Fr₂Te₃ (Cc) by r2SCAN meta-GGA => calculated widest band gap in the vicinity of the Fermi level 0.716 eV, calculated energy separation between the highest filled and lowest empty states 0.716 eV
MgLa₂ (Fmmm) by r2SCAN meta-GGA => a 5.681 Å, unit cell dimension b 5.694 Å, c-axis lattice parameter 12.35 Å, mass density 5.022 g cm⁻³, average nearest-neighbour interatomic distance 3.424 Å, average distance from La to its 14 nearest neighbors 3.761 Å
Ca2Ni2GaC (Immm), neutral C vacancy, 24-atom cell by r2SCAN meta-GGA => DOS within ~0.4 eV of EF 0.451 states/eV per atom
Ga₂Al₃PSb₂As₂ (C2) by GGA-PBEsol (remark: doubtful: it relaxed to a cell whose proportions differ from the given one's by over 8%) => hole effective mass (harmonic mean over directions) 0.166 m0, enthalpy of mixing ΔH_mix from the Imm2 end members Ga₂Al₃PAs₄ and Ga₂Al₃PSb₄ 9.738 meV atom⁻¹
WCo₄NiSi₉ (R3m), V_Co (q = 0) center (site 1 of 4), 45-atom supercell, referenced to the pure elements by PET-OMat-S (machine-learned potential) => formation energy E_f 2.19 eV
Pd₅Au₇ (C2/m) by mBEEF (remark: doubtful: it includes the strain energy of another functional's geometry) => ΔHf -0.07 eV/atom
Ti₂Al(101̄0) surface (P6̄2m), film thickness 17.3 Å by r2SCAN meta-GGA => surface energy γ 1.88 J m-2
dinickel germanide (Ni₂Ge) (P6₃/mmc), Sb_Ge center, 1 in every 12 substituted by PET-OMat-S (machine-learned potential) => ΔE_sub 0.79 eV